Rb3Cu2PdF9 (C2); r2SCAN+U; nearest neighbours (Cu–F) 1.89 Å; nearest neighbours (Pd–F) 2.12 Å; nearest neighbours (Rb–F) 2.85 Å
Cu2Ga5Ti5 (C2/m, no. 12); DFT-r2SCAN; nearest neighbours (Cu–Ga) 2.39 Å; nearest neighbours (Ga–Ga) 2.61 Å; nearest neighbours (Ti–Ga) 2.68 Å; nearest neighbours (Ti–Cu) 2.73 Å
LiMoO4Rb (Cc, no. 9); DFT-r2SCAN; nearest neighbours (Mo–O) 1.77 Å; nearest neighbours (Li–O) 1.90 Å; nearest neighbours (Rb–O) 2.92 Å
Fr2I4Yb (I4/mmm, no. 139); r2SCAN+rVV10; nearest neighbours (Yb–I) 3.03 Å; nearest neighbours (Fr–I) 3.85 Å
Li3FeV(PO4)2F2 (P-1); r2SCAN+U; nearest neighbours (P–O) 1.51 Å; nearest neighbours (Li–F) 1.88 Å; nearest neighbours (V–O) 1.95 Å; nearest neighbours (Fe–O) 2.07 Å
Br6NiRbTl (P312, no. 149); r2SCAN+U+rVV10; nearest neighbours (Ni–Br) 2.57 Å; nearest neighbours (Tl–Br) 2.76 Å; nearest neighbours (Rb–Br) 3.37 Å
Ca5LaN4 (C2/m); DFT-r2SCAN; nearest neighbours (Ca–N) 2.37 Å; nearest neighbours (La–N) 2.61 Å
Ir3Mn2Rh4 (C2/m, no. 12); DFT-r2SCAN; nearest neighbours (Mn–Ir) 2.66 Å; nearest neighbours (Rh–Ir) 2.67 Å; nearest neighbours (Mn–Rh) 2.68 Å
AsLaSe (P21/m, no. 11); r2SCAN+rVV10; nearest neighbours (As–As) 2.58 Å; nearest neighbours (La–Se) 3.01 Å
AuGa2Li2Mg2Pd (P-4m2, no. 115); DFT-r2SCAN; nearest neighbours (Li–Ga) 2.67 Å; nearest neighbours (Pd–Ga) 2.67 Å; nearest neighbours (Li–Mg) 2.70 Å; nearest neighbours (Mg–Au) 2.74 Å
Hf3Co4Si4 (Immm); DFT-r2SCAN; nearest neighbours (Co–Si) 2.31 Å; nearest neighbours (Hf–Si) 2.71 Å
BaNi (P63/mmc, no. 194); r2SCAN+rVV10; nearest neighbours (Ni–Ni) 2.41 Å; nearest neighbours (Ba–Ni) 3.18 Å
As4NiPd3Zr3 (Pm, no. 6); DFT-r2SCAN; nearest neighbours (Ni–As) 2.44 Å; nearest neighbours (Pd–As) 2.50 Å; nearest neighbours (Zr–As) 2.61 Å
Li3AmS3 (R-3); DFT-r2SCAN; nearest neighbours (Li–S) 2.44 Å; nearest neighbours (Am–S) 2.79 Å
FeNi (P-3m1, no. 164); DFT-r2SCAN; nearest neighbours (Ni–Ni) 2.49 Å; nearest neighbours (Fe–Ni) 2.50 Å
Mg5Au3 (I4/mcm); DFT-r2SCAN; nearest neighbours (Au–Au) 2.67 Å; nearest neighbours (Mg–Mg) 2.67 Å; nearest neighbours (Mg–Au) 2.76 Å
CrGaMn (I4mm, no. 107); DFT-r2SCAN; nearest neighbours (Cr–Mn) 2.62 Å; nearest neighbours (Mn–Ga) 2.66 Å
Sb3Sc2Zr3 (P63/mcm, no. 193); DFT-r2SCAN; nearest neighbours (Sc–Sc) 2.89 Å; nearest neighbours (Zr–Sb) 2.89 Å
Ag5In2Sn2 (P-1, no. 2); DFT-r2SCAN; nearest neighbours (Ag–Ag) 2.85 Å; nearest neighbours (Ag–Sn) 2.89 Å; nearest neighbours (Ag–In) 2.92 Å
AuBa4In (C2/c, no. 15); DFT-r2SCAN; nearest neighbours (Ba–Au) 3.32 Å; nearest neighbours (Ba–In) 3.62 Å
B2 AuEr; DFT-r2SCAN; nearest neighbours (Er–Au) 3.06 Å
Na3Pr2TbTe6 (C2/m, no. 12); r2SCAN+rVV10; nearest neighbours (Tb–Te) 3.11 Å; nearest neighbours (Pr–Te) 3.19 Å; nearest neighbours (Na–Te) 3.20 Å
InMg4 (Imma, no. 74); DFT-r2SCAN; nearest neighbours (Mg–Mg) 2.92 Å; nearest neighbours (Mg–In) 3.07 Å
Ta3P (P42/n); DFT-r2SCAN; nearest neighbours (Ta–P) 2.56 Å
Co3MnSb12 (R-3, no. 148); DFT-r2SCAN; nearest neighbours (Co–Sb) 2.52 Å; nearest neighbours (Mn–Sb) 2.64 Å
Al12Co7 (P-1, no. 2); DFT-r2SCAN; nearest neighbours (Co–Al) 2.37 Å
Bi2GaLa5 (Pbam, no. 55); r2SCAN+rVV10; nearest neighbours (La–Ga) 2.98 Å; nearest neighbours (La–Bi) 3.38 Å
CaNpVO6 (C2/c); DFT-r2SCAN; nearest neighbours (V–O) 1.71 Å; nearest neighbours (Np–O) 1.84 Å; nearest neighbours (Ca–O) 2.34 Å
C12H22Se2Si2 (P-1); r2SCAN+rVV10; nearest neighbours (C–H) 1.08 Å; nearest neighbours (C–C) 1.39 Å; nearest neighbours (Si–C) 1.86 Å; nearest neighbours (C–Se) 1.93 Å
Cr5W4 (I4/mmm, no. 139); DFT-r2SCAN; nearest neighbours (W–Cr) 2.61 Å; nearest neighbours (Cr–Cr) 2.62 Å
Ag2As3Mg3O12 (C2/c, no. 15); DFT-r2SCAN; nearest neighbours (As–O) 1.68 Å; nearest neighbours (Mg–O) 2.04 Å; nearest neighbours (Ag–O) 2.10 Å
CdO6Pb2Pu (C2/m, no. 12); r2SCAN+U; nearest neighbours (Pu–O) 1.87 Å; nearest neighbours (Cd–O) 2.26 Å; nearest neighbours (Pb–O) 2.41 Å